First-principles data

Li2O (P2/m) by r²SCANh → magnetic moment per atom 0.00 μ_B/atom
Ba2NiCoO6 (Pmma) by r2SCAN (remark: the magnetic order is undecided) → magnetic moment per atom 0.10 μ_B/atom
Rb3LaF6 (P21/c) by r2SCAN → magnetic moment per atom 0.00 μ_B/atom
RbGdTe4 (P4/nbm) by r2SCAN → magnetic moment per atom 0.00 μ_B/atom